{"formula": "Sr3HgHf2Zr2O12", "sg": "P1", "case": "temperature: 300", "xc": "DFT-HSE06", "HSE06 lattice thermal conductivity along the most conductive direction at 300 K [W m-1 K-1]": 2.11, "Tr(κ_L)/3 of the isotope-pure crystal at 300 K from the phonon Boltzmann equation with HSE06 [W m-1 K-1]": 2.03, "HSE06-BTE ratio of four-phonon to total scattering for heat-conducting modes at T = 300 K [%]": 11.6, "phonon mean free path at 50% cumulative lattice thermal conductivity at 300 K (BTE, HSE06) [nm]": 9.3, "phonon thermal conductivity along a at 300 K from the BTE with HSE06 force constants [W m-1 K-1]": 1.95, "bb component of the lattice thermal conductivity tensor at 300 K (BTE with HSE06 force constants) [W m-1 K-1]": 2.01}
{"formula": "TiBa2O4", "sg": "P21/c", "case": "temperature: 300", "xc": "DFT-HSE06", "HSE06 lattice thermal conductivity along the most conductive direction at 300 K [W m-1 K-1]": 1.32, "Tr(κ_L)/3 of the isotope-pure crystal at 300 K from the phonon Boltzmann equation with HSE06 [W m-1 K-1]": 1.10, "HSE06-BTE ratio of four-phonon to total scattering for heat-conducting modes at T = 300 K [%]": 14.5, "phonon mean free path at 50% cumulative lattice thermal conductivity at 300 K (BTE, HSE06) [nm]": 10.8, "phonon thermal conductivity along a at 300 K from the BTE with HSE06 force constants [W m-1 K-1]": 1.03, "bb component of the lattice thermal conductivity tensor at 300 K (BTE with HSE06 force constants) [W m-1 K-1]": 1.32}
{"formula": "Y3LaSrGe3O13", "sg": "P63", "case": "temperature: 300", "xc": "DFT-HSE06", "HSE06 lattice thermal conductivity along the most conductive direction at 300 K [W m-1 K-1]": 1.50, "Tr(κ_L)/3 of the isotope-pure crystal at 300 K from the phonon Boltzmann equation with HSE06 [W m-1 K-1]": 1.29, "HSE06-BTE ratio of four-phonon to total scattering for heat-conducting modes at T = 300 K [%]": 15.1, "phonon mean free path at 50% cumulative lattice thermal conductivity at 300 K (BTE, HSE06) [nm]": 7.1, "phonon thermal conductivity along a at 300 K from the BTE with HSE06 force constants [W m-1 K-1]": 1.17, "bb component of the lattice thermal conductivity tensor at 300 K (BTE with HSE06 force constants) [W m-1 K-1]": 1.17}
{"formula": "LuLa3SrSi3O13", "sg": "P21", "case": "temperature: 300", "xc": "DFT-HSE06", "HSE06 lattice thermal conductivity along the most conductive direction at 300 K [W m-1 K-1]": 1.57, "Tr(κ_L)/3 of the isotope-pure crystal at 300 K from the phonon Boltzmann equation with HSE06 [W m-1 K-1]": 1.55, "HSE06-BTE ratio of four-phonon to total scattering for heat-conducting modes at T = 300 K [%]": 16.2, "phonon mean free path at 50% cumulative lattice thermal conductivity at 300 K (BTE, HSE06) [nm]": 21.3, "phonon thermal conductivity along a at 300 K from the BTE with HSE06 force constants [W m-1 K-1]": 1.56, "bb component of the lattice thermal conductivity tensor at 300 K (BTE with HSE06 force constants) [W m-1 K-1]": 1.54}
{"formula": "Y3LaBaSi3O13", "sg": "P-3", "xc": "DFT-HSE06", "HSE06 lattice thermal conductivity along the most conductive direction at 300 K [W m-1 K-1]": 1.64}
{"formula": "BaPbLa2Ga2O8", "sg": "P21", "case": "temperature: 300", "xc": "DFT-HSE06", "HSE06 lattice thermal conductivity along the most conductive direction at 300 K [W m-1 K-1]": 1.22, "Tr(κ_L)/3 of the isotope-pure crystal at 300 K from the phonon Boltzmann equation with HSE06 [W m-1 K-1]": 1.16, "HSE06-BTE ratio of four-phonon to total scattering for heat-conducting modes at T = 300 K [%]": 14.2, "phonon mean free path at 50% cumulative lattice thermal conductivity at 300 K (BTE, HSE06) [nm]": 16.2, "phonon thermal conductivity along a at 300 K from the BTE with HSE06 force constants [W m-1 K-1]": 1.21, "bb component of the lattice thermal conductivity tensor at 300 K (BTE with HSE06 force constants) [W m-1 K-1]": 1.19}
{"formula": "Sr2Sb2O5", "sg": "P21/m", "case": "temperature: 300", "xc": "DFT-HSE06", "HSE06 lattice thermal conductivity along the most conductive direction at 300 K [W m-1 K-1]": 3.55, "Tr(κ_L)/3 of the isotope-pure crystal at 300 K from the phonon Boltzmann equation with HSE06 [W m-1 K-1]": 2.58, "HSE06-BTE ratio of four-phonon to total scattering for heat-conducting modes at T = 300 K [%]": 8.9, "phonon mean free path at 50% cumulative lattice thermal conductivity at 300 K (BTE, HSE06) [nm]": 29.4, "phonon thermal conductivity along a at 300 K from the BTE with HSE06 force constants [W m-1 K-1]": 3.02, "bb component of the lattice thermal conductivity tensor at 300 K (BTE with HSE06 force constants) [W m-1 K-1]": 3.55}
{"formula": "La4BaSi3O13", "sg": "P63", "case": "temperature: 300", "xc": "DFT-HSE06", "HSE06 lattice thermal conductivity along the most conductive direction at 300 K [W m-1 K-1]": 1.48, "Tr(κ_L)/3 of the isotope-pure crystal at 300 K from the phonon Boltzmann equation with HSE06 [W m-1 K-1]": 1.47, "HSE06-BTE ratio of four-phonon to total scattering for heat-conducting modes at T = 300 K [%]": 20.1, "phonon mean free path at 50% cumulative lattice thermal conductivity at 300 K (BTE, HSE06) [nm]": 18.8, "phonon thermal conductivity along a at 300 K from the BTE with HSE06 force constants [W m-1 K-1]": 1.45, "bb component of the lattice thermal conductivity tensor at 300 K (BTE with HSE06 force constants) [W m-1 K-1]": 1.45}
{"formula": "Ti3Bi4O12", "sg": "I-43d", "case": "temperature: 300", "xc": "DFT-HSE06", "HSE06 lattice thermal conductivity along the most conductive direction at 300 K [W m-1 K-1]": 1.56, "Tr(κ_L)/3 of the isotope-pure crystal at 300 K from the phonon Boltzmann equation with HSE06 [W m-1 K-1]": 1.57, "HSE06-BTE ratio of four-phonon to total scattering for heat-conducting modes at T = 300 K [%]": 12.8, "phonon mean free path at 50% cumulative lattice thermal conductivity at 300 K (BTE, HSE06) [nm]": 19.1, "phonon thermal conductivity along a at 300 K from the BTE with HSE06 force constants [W m-1 K-1]": 1.56, "bb component of the lattice thermal conductivity tensor at 300 K (BTE with HSE06 force constants) [W m-1 K-1]": 1.56}